{"compound": "ZrSi2 on Ge(111)", "method": "r²SCAN with HSE06 band edges", "Schottky barrier height for electrons [eV]": 0.352, "Schottky barrier height for holes [eV]": 0.301}
{"compound": "TiN(001)/β-YF3-type YF3(010)", "method": "r²SCAN+rVV10 with HSE06 band edges", "Schottky barrier height for electrons [eV]": 2.24}